{"compound": "yttrium indium gallium nitride (YInGa₂N₄)", "space_group": "Cm", "method": "HSEsol", "theoretical direct gap E_g,dir [eV]": 1.763}
{"compound": "ordered Cd₀.₅Zn₀.₅O", "space_group": "P4̄m2", "system": "under +1.5% shear between [110] and [001]", "method": "DFT-LDA", "lowest optical-branch frequency at the BZ center (negative for an imaginary mode) [1/cm]": 94.71}
{"compound": "AsSbSeTe₂", "space_group": "R3m", "method": "MACE-MPA-0+D3(BJ) (machine-learned potential)", "remark": "without LO-TO splitting", "ω_max(Γ) [1/cm]": 196}
{"compound": "ordered In₀.₇₅Ga₀.₂₅Te₀.₂₅Se₀.₇₅", "space_group": "Pm", "method": "PBE0@PBE", "theoretical bandgap energy [eV]": 1.52}
{"compound": "WTiCN", "space_group": "R3m", "method": "DFT (PBE)", "electronic density of states near the Fermi level (within about 0.2 eV) [states/eV per atom]": 0.335, "⟨v_F⟩ [10⁵ m/s]": 6.364}
{"compound": "cadmium manganese zinc telluride (Cd₂MnZnTe₄)", "space_group": "Cm", "system": "+1% uniaxial strain parallel to [100]", "method": "DFT (PBE)", "total magnetic moment per atom [μB per atom]": 0.62}
{"compound": "KMnO2", "space_group": "I-42d", "method": "PET-OMat-S (machine-learned potential)", "compression modulus [GPa]": 46}
{"compound": "ordered Ba₀.₅Ca₀.₅TiO₃", "space_group": "P4/mmm", "system": "ordered, space group P4/mmm, 33% unlike pairs", "method": "DFT (PBEsol)", "D_calc [g/cm³]": 5.105, "average nearest-neighbor distance ⟨d_NN⟩ [angstrom]": 2.100}